formula & case & theory & remark & mean QTAIM (Bader) atomic charge of added Cl bonded to 1 Ti [e] & mean Cl-Ti bond distance for added Cl coordinated to 1 Ti [Å] \\
\hline
rearranged form of bare C54-TiSi2(001), after adsorbing 3.8 Cl per nm² & 1.57 nm² supercell & r2SCAN+rVV10 & a rebuilt layer, which a real surface needn't reach & -0.59 & 2.238 \\